Formula; Space group; Case; Theory; Remark; Result
bare Al(111); -; "Pt atom (in C3H9Pt; bonded to 3 C, and to 4 Al of the surface) of reacted Pt(MeCp)Me3 (split into C3H9Pt (on Al) and C6H7 (on Al)), coverage 0.91 per nm²"; r2SCAN ΔSCF on r2SCAN+rVV10 geometries; "not checked against measurements; other products may be lower; less sure for a transition metal in a compound"; "core-level Pt 4f7/2 binding-energy shift (relative to Pt bonded to 8 C in gaseous Pt(MeCp)Me3, after adding the adsorbate-free surface's work function) -2.03 eV; initial-state part of the Pt 4f7/2 shift (relative to Pt bonded to 8 C in gaseous Pt(MeCp)Me3, after adding the adsorbate-free surface's work function) 0.62 eV; final-state (screening) part of the Pt 4f7/2 shift (relative to Pt bonded to 8 C in gaseous Pt(MeCp)Me3, after adding the adsorbate-free surface's work function) -2.65 eV"
amorphous In-Ga oxide (In:Ga = 1:5); -; "O atom (bonded to 3 Ga; 3.62 Å from the defect) at interstitial H (charge +1; as a hydroxyl; nearest metals Ga at 2.3 Å, In at 2.4 Å, Ga at 2.5 Å, In at 2.7 Å and Ga at 2.8 Å)"; LAK on r2SCAN geometries; "such values missed their lab check; a learned potential made the glass; the sign means little, as η is near 1"; C_Q(¹⁷O) -4.64 MHz
β-Si3N4(10-10) surface terminated with 4.5 NH2 and 4.5 NH per nm²; -; band of the antisymmetric N-H stretch of NH2 bonded to Si (2 modes per cell) at the reacting site after the step N-H* + HfCl4 → N-HfCl3* + HCl, lateral cell size 1.3 nm²; GGA-PBEsol; the product may have lower forms; avg. bond length (stretching bonds) 1.020 angstrom
amorphous HfO2 with 6.7 OH per nm², then modified (added HCl: 6.7 per nm²); -; recoil ejection of H3O from the surface, 0 K, 1.19 nm² cell, kick of H3O as one unit along the outward surface normal, not covalently bound, O 0.41 Å beneath the topmost atom; PBEsol on r2SCAN geometries; "not checked against measurements; it's an ion on the surface but leaves neutral, so this includes moving an electron; a learned potential made the glass"; neutral H3O removal energy at frozen geometry 6.54 eV
amorphous gallium zinc oxide with an atomic Ga:Zn ratio of 5:1; -; "O atom (bonded to 2 Ga and 1 Zn; 3.13 Å from the defect) at an O vacancy holding two H (charge +2; as one H on metal and a hydroxyl; the missing O was bonded to 3 Ga; nearest metals Ga at 1.6 Å, Ga at 2.6 Å, Ga at 3.0 Å, Ga at 3.3 Å and Ga at 3.3 Å)"; LAK on r2SCAN geometries; "such values missed their lab check; a learned potential made the glass"; C_Q(¹⁷O) 4.22 MHz
θ-aluminum oxide; C2/m; aluminum vacancy (VAl), 4-coordinate Al site, mean Al–O bond length 1.77 Å, spin-only moments 1 μB (charge -2) and 0 μB (charge -3); HISS; "an unsure charge correction; such barriers missed their lab check, and real ones can be far lower"; "Eb,n (classical, CC diagram, q = -2 before capture) 1.70 eV; ΔEb for e⁻ capture (Marcus), initial charge state -2 1.55 eV; Eb (Marcus), hole capture, q = -3 0.35 eV"
reaction Rh(acac)(cod)(g) + 67/4 O2(g) → Rh(s) + 13 CO2(g) + 19/2 H2O(g); -; acac: acetylacetonate, cod: 1,5-cyclooctadiene; optB88-vdW//rev-vdW-DF2; this method missed its lab check, putting depositions too far uphill; "reaction energy (electronic) -68.89 eV; reaction Gibbs energy at 200 °C with all gaseous species at partial pressures of 1 bar -71.72 eV; reaction Gibbs energy at 300 °C with all gaseous species at partial pressures of 1 bar -72.37 eV; reaction Gibbs energy at 400 °C with all gaseous species at partial pressures of 1 bar -73.03 eV"
first transition state in the aqueous cleavage of the Hf-N bond of HfF3-NHHf(OH)3 (a cluster model of the oxidised surface of a nitride of Hf) by HF with H3O⁺; -; "3 further explicit waters, etchant at 1 mol/L, its parts already together, a path on which the metal first binds the new group; at this point: Hf-F forms"; B3LYP-D4/C-PCM; -; "Hf–N distance to the leaving group 2.268 angstrom; absolute value of the imaginary frequency 126 1/cm; forming Hf–F bond distance 2.998 angstrom; angle between the incoming and leaving groups at the reaction center 66 deg"
S-doped GaP (F-43m, 6.25% of P sites substituted, 1.5×10²¹ cm⁻³); -; neutral dopants in a periodic supercell, undoped r2SCAN lattice parameters, without SOC; HSE06 on r2SCAN geometries; this method missed its lab check; calculated Δ(EC − EV) on doping for the host-like band edges -0.018 eV
clean Ge-terminated Si(001)-(2×1); -; reaction Te (adatom) + Ge (top layer) → Te (top layer) + Ge (adatom) (an adatom's exchange into the top layer), 2.36 nm² slab cell; HSE06-D3(BJ)//r2SCAN+rVV10; not checked against measurements; "forward activation energy, maximum minimum-to-transition-state rise 1.04 eV; reverse barrier (largest rise from a minimum to a saddle) 1.37 eV"
AlN(10-10) surface with each top-layer Al capped by one NH2 and each top-layer N by one H; -; "band of the Al-N stretch of NH2 bonded to Al (mixed with the motion of the slab's own bonds; the lower in wavenumber of 2 such; 5 modes per cell) at the reacting site before the step N-H* + HfCl4 → N-HfCl3* + HCl, lateral cell size 0.9 nm²"; r2SCAN+rVV10; not checked against measurements; IR intensity per cell from the dynamic dipole normal to the surface 0.0 km/mol
pristine ruthenium (0001) substrate; -; Co atom (bonded to 3 C and N, and to 2 Ru of the surface) of intact adsorbed Co(CO)3(NO), surface concentration Γ = 0.99 nm⁻²; r2SCAN ΔSCF on r2SCAN+rVV10 geometries; "not checked against measurements; partly dissociated, with a bond stretched by over 18%; less sure for a transition metal in a compound"; "work-function-corrected Co 2p3/2 binding-energy shift (φ of the adsorbate-free surface added) relative to Co coordinated by N and 3 C in the free Co(CO)3(NO) molecule -3.55 eV; initial-state part of the Co 2p3/2 shift (relative to Co bonded to N and 3 C in gaseous Co(CO)3(NO), after adding the adsorbate-free surface's work function) -0.72 eV; final-state (screening) part of the Co 2p3/2 shift (relative to Co bonded to N and 3 C in gaseous Co(CO)3(NO), after adding the adsorbate-free surface's work function) -2.83 eV"
clean NiAl(110) surface; -; ordered monolayer of C6H6O (R-OH → RO* + ½ H2, R = phenyl), molecular coverage 3.46 nm⁻², 2 per periodic cell; BEEF-vdW on rev-vdW-DF2 geometries; "this kind of calculation missed its lab check; such changes were mostly too negative"; WF shift vs. uncoated substrate -1.07 eV
missing O atom near the interface of amorphous ZrO2 with amorphous Al2O3; -; d_int = 0.1 Å (in a-Al2O3, from interface #1); TASK; "one site in one model; a metastable level in HSE06; a nearby site is lower; a lower state of another sort isn't counted; the same calculation in HSE06 missed its lab check"; (0/-1) charge transition level above the VBM of amorphous ZrO2 4.07 eV
aqueous oxidation of an edge SiH2-Si linkage in an H-terminated 10-atom Si cluster that represents the (100) surface, by peracetic acid in the presence of HF; -; 3 additional explicit water molecules, 1 M preassociated etchant, stepwise oxidation; ωB97M-V/SMD//B3LYP-D4; this method missed its lab check; "Gibbs free energy barrier at 25 °C (largest rise from the reactants or any preceding minimum) 120.8 kJ mol⁻¹; log10 of the per-bond transition state theory rate in s⁻¹ at 25 °C with 1 M preformed etchant complex -8.4"
RhAl; Pm-3m; Br trapped at a vacancy of Al, Br next to 8 Rh and 6 Al, including the vacancy's formation, Br taken from HBr with release of H2, removed Al referred to the pure element; RPBE on rescaled r2SCAN geometries; not checked against measurements; "heat of solution without zero-point correction 5.76 eV; ΔE_sol (with r2SCAN ZPE correction) 5.76 eV"
HBr on a clean Si(111) slab with a (2×2) adatom–rest-atom structure; -; coverage 0.65 per nm², reacted: split into Br (on Si) and H (on Si), 1 Br-H bond opened; HSE06-D3//r2SCAN+rVV10; "the same calculation in r2SCAN+rVV10 missed its lab check; other products may be lower"; E_ads for reactive adsorption from the gas phase (negative if exothermic) -2.81 eV
zinc-blende gallium arsenide; F-43m; gallium–hydrogen defect pair (Ga_As–H_i), M_tot = 1 μ_B at q = 0, M_tot = 0 μ_B at q = -1; HSE06 + one-dimensional multiphonon theory; "other routes probably dominate; depends on where the coupling is taken; such values missed their lab check badly, and real capture can be far faster"; "direct multiphonon electron capture cross-section at 300 K, charge state 0 1.8e-23 cm²; direct multiphonon electron capture cross-section at 450 K, charge state 0 2.4e-22 cm²; direct multiphonon rate coefficient for electron capture at T = 300 K into the defect with initial charge q = 0 8.7e-16 cm³/s; activation energy of the electron capture cross-section near 300 K, charge state 0 0.19 eV"
anatase titanium dioxide; I4_1/amd; titanium-site aluminum (AlTi), M_tot = 1 μ_B at q = 0, M_tot = 0 μ_B at q = -1; HSE; "the same atoms are lower as another defect; such energies were too low in their lab check"; Eem^vert (e⁻ capture, initial q = 0) 1.33 eV
Al-site-doped AlN (P63mc, [Si]/([Si]+[Al]) = 2.78%, N_Si = 1.3×10²¹ cm⁻³); -; dopants neutral and periodically arranged, cell fixed at undoped r2SCAN, Wyckoff site symmetry m, no SOC; TASK on r2SCAN geometries; "not checked against measurements; another form is close in energy, and other methods may prefer it; one dopant per cell can't show mixed charge states"; number of mobile carriers per dopant in the bands of the host 0.00
monoclinic zirconium dioxide; P2_1/c; aluminum–vacancy defect pair (AlZr–VO), charge +2, spin 1/2, on the O site with 3 Zr at a mean 2.09 Å, about C1 symmetry, nucleus: Zr with 7 O at 2.04 to 2.28 Å, 4.73 Å from the atom with the most spin; HSE; "the isotropic part is numerically unsure by about 3 MHz; the isotropic part lacks core polarization"; "zirconium-91 principal hyperfine coupling (smallest in magnitude) -2.23 MHz; zirconium-91 principal hyperfine coupling (intermediate in magnitude) -2.26 MHz; zirconium-91 principal hyperfine coupling (largest in magnitude) -5.60 MHz"
SiH2Cl2(ads) → SiH2Cl(ads) + Cl(ads) on Si-terminated CoSi2(111) at an Cl precoverage of 9.0 nm⁻²; -; simulation cell of 1.12 nm² in the surface plane; rev-vdW-DF2; "this method missed its lab check on clean surfaces' barriers; the barrier may be too high, as the path starts above the reactants' lowest state; may include a further rebuilding of the surface; the clean surface was searched harder than the layer; it binds differently on the clean surface"; difference in gas-referenced transition-state energy between the covered and clean surfaces (covered − clean) 2.62 eV
amorphous GeS2 network; -; one triplet O2 molecule, in the limiting constriction of one cell, whose centre lies 2.42 Å from the nearest atom of the undistorted network, shortest contact 2.94 Å for O···S; rev-vdW-DF2 on r2SCAN+rVV10 geometries; "not checked against measurements; a learned potential made the glass; the search can miss sites where the gas takes an electron or reacts; the top is approximate, as no saddle converged"; "ETS − E_gas for permeation (TS: highest point of the easiest path through the glass, gas: free-gas reference state) 0.36 eV; diffusion energy barrier ΔE_diff (top of the easiest pathway through the glass, with the lowest-energy site as zero) 0.60 eV"
Zn on Hf's site near the interface of amorphous HfO2 on amorphous InGaZnO4; -; 0.5 Å into the amorphous HfO2 from interface 2, at a site bonded to 8 O; r²SCAN; "one site in one model; a metastable level in HSE06; the glass itself may hold the carrier; includes a wider rearrangement of the stack; involves a charge at which the stack's own anions bond to each other; not converged with the cell's size; the same calculation in HSE06 missed its lab check"; "(+2/+1) charge transition level above the VBM of amorphous InGaZnO4 0.40 eV; (+1/0) charge transition level above the VBM of amorphous InGaZnO4 0.67 eV"